crystal  space group  system  theory  remark  Fermi contact hyperfine parameter a of ¹¹⁵In [MHz]  ¹¹⁵In dipolar hyperfine coupling T (A∥ = A_iso + 2T) [MHz]
GaInO4Zn  P2/m  antisite Zn on the In sublattice (ZnIn), Ga and Zn ordered in rows, charge 0, spin 1/2, on the In site with 6 O at a mean 2.19 Å, about C2h symmetry, nucleus: In with 6 O at 2.16 to 2.23 Å, 2.18 Å from the atom with the most spin, mean of 2 alike  PBEsol on HSE06 geometries  the isotropic part lacks core polarization  -44.1  0.54
bixbyite In2O3  Ia-3  Si-O pair (Si_In–O_i), charge +2, spin 1/2, on the In site with 6 O at a mean 2.19 Å, about C1 symmetry, nucleus: In with 6 O at 2.07 to 2.49 Å, 3.09 Å from the atom with the most spin  DD-PBE0 on HSE06 geometries  the isotropic part lacks core polarization  -26.2  2.76